MS-PBEl run on tetragonal Zr2Fe2In in P4/mbm, #127, Ta substituting for Zr, 1 in 12 (remark: doubtful: it includes the strain energy of another functional's geometry) finished: substitution energy = 0.81 eV
DFT (PBEsol) run on PdNi6 in I4/mmm, Au substituting for Pd, 1 in 5 finished: substitution energy = 0.28 eV
PET-MAD-S 1.6 (machine-learned potential) run on monoclinic SrMgAu2Ge2 in C2/m, #12, Cu substituting for Au, 1 in 8 finished: substitution energy = 0.50 eV
HSE06 hybrid DFT run on orthorhombic CaTiO3 in Pnma, Sr substituting for Ca, 1 in 8 finished: substitution energy = 0.24 eV
r2SCAN meta-GGA run on monoclinic Fe2CoGaC in P2/m, #10, N substituting for C, 1 in 6 finished: substitution energy = -0.68 eV
HSE06 hybrid DFT run on trigonal palladium ditelluride in P-3m1, #164, Al substituting for Pd, 1 in 9 finished: substitution energy = 0.31 eV
r2SCAN meta-GGA run on orthorhombic CsNa2As in Pmmn, #59, Li substituting for Na, 1 in 16 finished: substitution energy = -0.20 eV
BEEF-vdW run on triclinic In3Ga3P4As2 in P1, #1, Si substituting for As (site 1 of 2), 1 in 6 (remark: doubtful: it includes the strain energy of another functional's geometry) finished: substitution energy = 1.48 eV
DFT (PBEsol) run on cubic Mg3CdS4 in P-43m, #215, Tl substituting for Cd, 1 in 8 finished: substitution energy = 1.63 eV
SOGGA run on epsilon-FeSi in P213, Ru substituting for Si, 1 in 16 (remark: doubtful: it includes the strain energy of another functional's geometry) finished: substitution energy = 3.83 eV
r2SCAN meta-GGA run on cubic TiPdPb in F-43m, #216, Al substituting for Pb, 1 in 8 finished: substitution energy = -0.35 eV
HSE06 hybrid DFT run on orthorhombic Ge2Si in Pmm2, #25, Al substituting for Si (site 1 of 4), 1 in 16 (remark: doubtful: it includes the strain energy of another functional's geometry) finished: substitution energy = 0.58 eV
MACE-MPA-0 (machine-learned potential) run on monoclinic CaBi2O4 in C2/m, #12, Zr substituting for Bi, 1 in 8 finished: substitution energy = -4.59 eV
r²SCAN+SOC run on tetragonal TaNbW2 in P4/mmm, #123, Hf substituting for Ta, 1 in 8 finished: substitution energy = 0.76 eV
r2SCAN meta-GGA run on tetragonal Si7C in I-42m, #121, B substituting for C, 1 in 8 finished: substitution energy = 0.30 eV
DFT (PBEsol) run on monoclinic Ba2PtZn2 in C2/m, #12, Pd substituting for Pt, 1 in 6 finished: substitution energy = 0.44 eV
DFT (PBEsol) run on monoclinic GaAlNSb in Cc, #9, O substituting for N, 1 in 8 finished: substitution energy = -1.90 eV
DFT (PBEsol) run on monoclinic HfTiGe4 in C2/m, #12, Zr substituting for Ti, 1 in 6 finished: substitution energy = -0.28 eV
DFT-LDA run on Au3Zn in P-6m2, Cd substituting for Zn, 1 in 9 (remark: doubtful: it includes the strain energy of another functional's geometry) finished: substitution energy = 0.32 eV
SCAN+rVV10 run on chalcopyrite cadmium tin arsenide in I-42d, #122, P substituting for As, 1 in 20 (remark: doubtful: it includes the strain energy of another functional's geometry) finished: substitution energy = 0.03 eV
r2SCAN meta-GGA run on Sn3Ge4Si5 in Pm, Pb substituting for Si (site 3 of 5), 1 in 10 finished: substitution energy = 0.66 eV
PET-OMat-S (machine-learned potential) run on tetragonal Zn3S2Se in P-4m2, #115, N substituting for S (site 2 of 2), 1 in 16 finished: substitution energy = 2.50 eV
DFT (PBEsol) run on tetragonal Ir3Si in I4/mcm, #140, Bi substituting for Si, 1 in 8 finished: substitution energy = 4.22 eV
vdW-DF-cx run on O1-NiO2 in P-3m1, Ir substituting for Ni, 1 in 9 (remark: doubtful: it includes the strain energy of another functional's geometry) finished: substitution energy = 0.71 eV
r2SCAN meta-GGA run on tetragonal Hf2ZrTiN4 in P4/mmm, #123, B substituting for N (next to 4 Hf and 2 Zr), 1 in 16 finished: substitution energy = 2.44 eV
DFT (PBEsol) run on tetragonal germanium nitride in I4_1/amd, #141, Au substituting for Ge (6-fold site), 1 in 12 finished: substitution energy = 4.35 eV
DFT (PBEsol) run on orthorhombic Ca2Pd4Ge3Si in C222, #21, Hf substituting for Ca, 1 in 6 (remark: doubtful) finished: substitution energy = 1.26 eV
DFT (PBEsol) run on fcc platinum, substitutional Pb atom, 1 in 27 (remark: doubtful) finished: substitution energy = 0.21 eV
HSE06+D3(BJ) run on In4TeSe2S in Pm, Ge substituting for In (site 4 of 8), 1 in 16 finished: substitution energy = 1.79 eV
r2SCAN meta-GGA run on orthorhombic Sr2Pt3ZnGe4 in C222, #21, Si substituting for Ge (site 3 of 3), 1 in 12 finished: substitution energy = -0.22 eV
r2SCAN meta-GGA run on alpha-calcium fluoride, Pb substituting for Ca, 1 in 16 finished: substitution energy = 5.31 eV
DFT (PBEsol) run on CaAu4Cd2 in I4/mmm, Pd substituting for Au, 1 in 16 finished: substitution energy = -0.11 eV